Simulation summary

[r2SCAN meta-GGA] W (Im-3m), under a constant hydrostatic pressure of 4 GPa, in tension along [100], other stresses relaxed, stress and strain counted from the hydrostatic state: transverse strain (along [010], at 1% tensile strain) = -0.3 %, transverse strain (along [010], at 2.5% tensile strain) = -0.7 %, transverse strain (along [010], at 5% tensile strain) = -1.3 %, transverse strain (along [010], at 7.5% tensile strain) = -2.0 %, transverse strain (along [010], at 10% tensile strain) = -2.8 %, transverse strain (along [010], at 12.5% tensile strain) = -3.6 %